Simulation summary

| Compound | Space group | System | experiment | Method | Remark | Heat of formation [eV/atom] |
|---|---|---|---|---|---|---|
| VFeCoGa | P4222 | - | - | GGA-PBEsol | - | -0.35 |
| As2O3 | R3m, No. 160 | - | As2O3 (phase not stated): formation enthalpy -656.8 kJ/mol | LDA | doubtful: it relaxed to a cell whose proportions differ from the given one's by over 8% | -1.18 |
| ordered Ta0.5Nb0.5Ru2Co | Pmm2, No. 25 | - | - | r²SCAN | - | -0.12 |
| NbTiMoSe6 | P3m1, No. 156 | - | - | HSE06 | doubtful: it includes the strain energy of another functional's geometry | -0.93 |
| PdSnSe4 | C2/m, No. 12 | initially P-1 | - | rVV10 | - | -0.29 |
| K2AlH5 | P4/mmm | - | - | HSE06 | - | -0.26 |
| CoPd2Ge4 | C2/m, No. 12 | - | - | optPBE-vdW | doubtful: it includes the strain energy of another functional's geometry | -0.21 |
| Ti3Mn8Al | P3m1 | - | - | r²SCAN | - | 0.00 |
| CdNi5 | P-62m, No. 189 | - | - | MACE-MPA-0 (machine-learned potential) | - | 0.11 |
| ZrCu4Zn | F-43m | - | - | RPA@r2SCAN | - | -0.16 |
| In4AsSb3 | I-42m | - | - | HSE06 | - | -0.25 |
| MoPt2Se5Te | Cm | - | - | PET-MAD-S 1.6 (machine-learned potential) | doubtful: it includes the strain energy of another functional's geometry | -0.38 |
| NbCrSi3C5 | P3m1, No. 156 | - | - | vdW-DF-C09 | doubtful: it includes the strain energy of another functional's geometry | 0.05 |
| Nb2Sn | I4/mmm, No. 139 | - | - | LDA | - | -0.20 |
| Hf2ZnO | Cmcm, No. 63 | - | - | GGA-PBEsol | - | -1.31 |
| Ag2CdHfSSe3 | Amm2, No. 38 | - | - | GGA-PBEsol | - | -0.51 |
| C6H16O4P2 | P-1, No. 2 | - | - | HSE06+D3(BJ) | doubtful: it includes the strain energy of another functional's geometry | -0.39 |
| ordered Mg0.25Cd0.75S0.875Se0.125 | P3m1, No. 156 | - | - | r²SCAN | - | -1.00 |
| Y2Ni4In3 | P-3m1, No. 164 | - | - | r²SCAN | - | -0.35 |
| Pd2CoSn | F-43m, No. 216 | - | - | AM05 | doubtful: it includes the strain energy of another functional's geometry | -0.16 |
| Tl2NaSbO4 | I-4, No. 82 | - | - | GAM | - | -1.13 |
| Ag5Al7 | Amm2, No. 38 | - | - | MACE-MPA-0 (machine-learned potential) | - | -0.04 |
| Mn2RuGa | P4/mmm, No. 123 | - | - | GGA-PBEsol | not the ground state | -0.03 |
| TiNiGe | P-6m2 | - | - | LDA | - | -0.68 |